cubic Y2O3 (Ia-3), Hf on Y's site next to a vacancy of O, charge +1, on the Y site with 6 O at 2.25 to 2.33 Å, atom: Y with 5 O at 2.22 to 2.32 Å, 2.3 Å from the defect; PBEsol ΔSCF on r2SCAN geometries (remark: such values missed their lab check, which had only other elements); Y 3d XPS chemical shift vs. the equivalent site in the defect-free crystal 0.04 eV; Y 3d core-level binding energy shift relative to the average over Y sites in the perfect crystal 0.02 eV